[HSE06+D3(BJ)] NbOClBr2 (space group #5), ε_[100] = -2.4%, uniaxial: volume = 24.0 Å³/atom
[PET-OMAD-S (machine-learned potential)] tetragonal tungstic oxide (space group #130), ε_[110] = +3%, uniaxial (remark: without LO-TO splitting): top optical phonon = 1025 cm-1
[DFT (r2SCAN)] MoSi5Sn6 (space group P3m1): spin polarisation near the Fermi level = 33.68 %
[SevenNet-l3i5 (machine-learned potential)] Hg2Zn3S5 (space group #160), ε_[11-20] = -1%, uniaxial: lowest optical phonon at the zone centre (negative if imaginary) = 24.36 cm⁻¹